DFT results

cubic RuSi (ruthenium monosilicide) (space group Pm3̄m, no. 221) (under a constant hydrostatic tension of 2 GPa, in shear on (110) along [001], other stresses relaxed, stress and strain counted from the hydrostatic state) was studied in r²SCAN, where its enthalpy of deformation (1.4% strain in shear) equals 0.5 meV per atom, its enthalpy of deformation (3.5% strain in shear) equals 3.5 meV per atom, its enthalpy of deformation (7% strain in shear) equals 15.3 meV per atom and its enthalpy of deformation (10.5% strain in shear) equals 36.2 meV per atom.

Within r²SCAN, cubic BAs (boron monoarsenide) (space group F4̄3m, no. 216) (under a constant hydrostatic pressure of 4 GPa, in tension along [111], other stresses relaxed, stress and strain counted from the hydrostatic state) is found to have an enthalpy change ΔH at a tensile strain of 1% of 1.5 meV per atom, an enthalpy change ΔH at a tensile strain of 2.5% of 9.2 meV per atom, an enthalpy change ΔH at a tensile strain of 5% of 35.2 meV per atom, an enthalpy change ΔH at a tensile strain of 7.5% of 75.4 meV per atom, an enthalpy change ΔH at a tensile strain of 10% of 127.1 meV per atom and an enthalpy change ΔH at a tensile strain of 12.5% of 187.3 meV per atom.

PtAl2 (space group Fm-3m) (fluorite-type structure, under a constant hydrostatic tension of 2 GPa, in tension along [111], other stresses relaxed, stress and strain counted from the hydrostatic state) was studied in r²SCAN, where its enthalpy change ΔH at a tensile strain of 1% equals 0.7 meV per atom, its enthalpy change ΔH at a tensile strain of 2.5% equals 4.3 meV per atom, its enthalpy change ΔH at a tensile strain of 5% equals 16.4 meV per atom, its enthalpy change ΔH at a tensile strain of 7.5% equals 35.6 meV per atom, its enthalpy change ΔH at a tensile strain of 10% equals 60.4 meV per atom and its enthalpy change ΔH at a tensile strain of 12.5% equals 89.4 meV per atom.

Within PBEsol, hexagonal Co (cobalt metal) (space group P6₃/mmc, no. 194) (under a constant hydrostatic tension of 2 GPa, in tension along [0001], other stresses relaxed, stress and strain counted from the hydrostatic state) is found to have an enthalpy change ΔH at a tensile strain of 1% of 1.3 meV per atom, an enthalpy change ΔH at a tensile strain of 2.5% of 7.7 meV per atom, an enthalpy change ΔH at a tensile strain of 5% of 29.1 meV per atom, an enthalpy change ΔH at a tensile strain of 7.5% of 61.3 meV per atom and an enthalpy change ΔH at a tensile strain of 10% of 102.2 meV per atom.